Calculated properties

With ωB97M-V/SMD//B3LYP-D4, we obtain for the first transition state in the aqueous cleavage of the Si-H bond of SiF3-H by water (helped by H3PO4) (3 further explicit waters, etchant at 1 mol/L, associative path; at this point: Si-O forms and H transfer) a Wiberg index of the scissile Si–H bond to the leaving group of 0.86, an intrinsic atomic orbital partial charge on the central silicon atom of 1.81 e, an IAO charge on the leaving H of -0.19 e and a Si-O Wiberg bond order (forming bond) of 0.22.
Calculations on the intermediate in the aqueous oxidation of the Si-H bond of SiH-H on an edge of a ten-atom cage cut from silicon and capped with H, as on a (100) face (a cluster model of silicon) by H2O2 with NH3 (3 further explicit waters, etchant at 1 mol/L, its parts already together, multistep oxidation; at this point: adduct) with ωB97M-V/SMD//B3LYP-D4 yield a Wiberg index of the scissile Si–H bond to the leaving group of 0.90, an intrinsic atomic orbital partial charge on the central silicon atom of 0.53 e, an IAO charge on the leaving H of -0.16 e and a Si–O Wiberg index for the newly created bond of 0.36.
With ωB97M-V/SMD//B3LYP-D4, we obtain for the intermediate in the aqueous cleavage of the Si-H bond of SiH(SiH3)(OH)-H (a cluster model of silicon) by HF (3 further explicit waters, etchant at 1 mol/L, associative path; at this point: adduct) a Wiberg index of the scissile Si–H bond to the leaving group of 0.90, an intrinsic atomic orbital partial charge on the central silicon atom of 0.93 e, an IAO charge on the leaving H of -0.20 e and a Si–F Wiberg index for the newly created bond of 0.41.
With ωB97M-V/SMD//B3LYP-D4, we obtain for the second transition state in the aqueous oxidation of the Si-H bond of SiH(SiH3)2-H (a cluster model of silicon) by H2O2 (4 further explicit waters, etchant at 1 mol/L, multistep oxidation; at this point: H-O forms, Si-H breaks and O-O breaks) a Wiberg index of the scissile Si–H bond to the leaving group of 0.69, an intrinsic atomic orbital partial charge on the central silicon atom of 0.49 e and an IAO charge on the leaving H of -0.13 e.